Computed values

wurtzite GaN (space group P63mc), Li on Ga's site next to a vacancy of N, charge 0, spin 1/2, about Cs symmetry by DD-PBE0 on HSE06 geometries (remark: this charge is never the stable one) => sum of Ga atomic spin populations 0.61 electrons, sum of Li atomic spin populations 0.06 electrons, sum of N atomic spin populations 0.34 electrons